crystal, space group, method, K0 [GPa]
tetragonal FeNi3AgAl3 intermetallic, P4mm, PET-OMat-S (machine-learned potential), 149
orthorhombic Hg5 S2 Se2 Te1, C222, PET-OMat-S (machine-learned potential), 42